Computed values

Crystal; Symmetry; Case; Theory; Remark; Result
diamond-cubic Ge; Fd-3m; vacancy of Ge next to interstitial F, at the measured lattice, charge -3, atom: F with 1 Ge at 1.79 Å, part of the defect; HSE06 ΔSCF on r²SCAN geometries; "such values missed their lab check, which had only other elements; one k-point can split like atoms by about 0.3 eV"; F 1s core-level binding energy shift relative to interstitial F in charge state -1 1.59 eV
reaction Ru(PhEt)(chd)* → Ru(cyclo[C(CH2CH2)CHCHCHCHCH])(chd)* + H* on Ru(10-15) precovered with 5.9 CO per nm²; -; 1.69 nm² cell, PhEt: ethylbenzene, chd: 1,3-cyclohexadiene; optB88-vdW//rev-vdW-DF2; "the same calculation in rev-vdW-DF2 missed its lab check on clean surfaces' barriers; a bond is so stretched that an adsorbate may be little more than its pieces; an adsorbate's ring lies on the surface, and has nearly left its metal"; reaction barrier measured from the adsorbed reactant 0.95 eV
gallium dangling bond back-bonded to three N atoms with an S atom added, near the interface of Si₃N₄ on the polar faces of GaN; -; 0.6 Å into the GaN from interface 1, the Ga face, (0001), of GaN against Si3N4; hybrid DFT (HSE06); "one site in one model; the passivant also bonds to other atoms; its rebonding leaves an atom further out short of a bond"; "net spin polarization N↑ − N↓ in charge state +2 1 Bohr magnetons; distance from the S atom to its nearest bonded neighbor, N, in the +2 charge state 1.648 angstrom; IAO charge of the S atom, charge state +2 0.38 e; maximum Hirshfeld spin moment on a single atom (N), charge state +2 0.41 Bohr magnetons"
Co(CO)₃⁺ + CF₃⁻ channel in the electron-impact ion-pair dissociation of gas-phase Co(CF₃)(CO)₃; -; -; PBE0-D3(BJ)//ωB97X-D3(BJ); "not checked against measurements; a ground state's spin is unsure"; thermochemical reaction threshold ΔE(0 K) 7.52 eV
cubic boron nitride; -; pair made of interstitial H and B-site Mg, charge +1, spin 1/2, about Cs symmetry, nucleus: N with 3 B at 1.50 to 1.52 Å and 1 Mg at 1.83 Å, 2.99 Å from the atom with the most spin, mean of 2 alike; hybrid DFT (HSE06); probably depends on the cell's size; net p-electron spin within the atom's projector augmented-wave sphere 0.039 electrons
solid Ta(C15H28N3)2(C3H9NSi)(NMe2) (C15H28N3 has SMILES CN(C)C(=NC1CCCCC1)[N-]C1CCCCC1, C3H9NSi has SMILES C[Si](C)(C)[N-2]); -; molecular crystal, space group P21/c, 4 formula units per primitive cell; rev-vdW-DF2; -; "average tantalum–nitrogen bond length 2.142 angstrom; shortest C···H contact between neighbouring molecules 2.58 angstrom; minimum intermolecular H–H distance 2.02 angstrom; minimum intermolecular C–C distance 3.58 angstrom"
intermediate in the aqueous cleavage of the Si-O bond of Si(CH3)2-O in the ring Si(CH3)2O(SiH2O)3 (a cluster model of a low-k organosilicate) by F⁻; -; "3 further explicit waters, etchant at 1 mol/L, associative path; at this point: adduct"; B3LYP-D4/C-PCM; -; "silicon–oxygen separation along the bond to the leaving group 1.853 angstrom; d(Si–F) of the new bond 1.833 angstrom; angle between the newly formed bond and the leaving-group bond 173 deg"
amorphous In-Zn-O with In:Zn = 1:2; -; "Zn atom (bonded to 3 O; to 4 O without the defect; 1.63 Å from the defect) at an O vacancy (charge 0; the missing O was bonded to 4 Zn; nearest metals Zn at 1.4 Å, Zn at 1.6 Å, Zn at 1.7 Å, Zn at 2.3 Å and Zn at 3.1 Å)"; HSE06 on r²SCAN geometries; "such values missed their lab check; a learned potential made the glass"; ⁶⁷Zn quadrupole coupling constant (C_Q) -15.7 MHz
SiBrCl(ads) on Mo₅Si₃(110) with Si termination; -; -; rev-vdW-DF2; -; "net QTAIM charge on the adsorbate -0.27 e; change in work function due to adsorption of one adsorbate per 1.01 nm² 0.50 eV; upper end of the adsorbate's harmonic vibrational spectrum 492 cm^-1"
oxygen-vacancy–hydrogen complex near the interface of a-SiO₂-capped β-Ga₂O₃(-201); -; 1.0 Å into the β-Ga2O3 from interface 1; hybrid DFT (HSE06); "one site in one model; not checked against measurements"; "H binding energy at fixed charge state q = +1 (free-atom reference, positive = bound) 3.79 eV; binding energy (positive if bound) relative to a free H atom (Fermi level at the CBM of β-Ga2O3) 3.01 eV"
SiBr₂I₂ on the Si-terminated ZrSi₂(021) surface (axes c < a < b); -; -; rev-vdW-DF2; some starts fell apart, so it may be short-lived; "adsorption-induced change in zero-point energy 0 eV; net QTAIM charge on the adsorbate -0.28 e; change in work function due to adsorption of one adsorbate per 0.92 nm² 0.10 eV; upper end of the adsorbate's harmonic vibrational spectrum 421 cm^-1"
alpha-alumina; R-3c; Al-site Hg, charge 0, spin 1/2, about C1 symmetry, nucleus: O with 3 Al at 1.87 to 2.02 Å and 1 Hg at 2.20 Å, with the most spin; PBEsol on HSE06 geometries; -; "¹⁷O isotropic hyperfine coupling constant -41.2 MHz; anisotropic ¹⁷O hyperfine coupling constant b (A∥ = a + 2b) -36.1 MHz; ¹⁷O quadrupolar coupling constant CQ -3.80 MHz; atomic spin population (Voronoi partitioning) 0.219 electrons"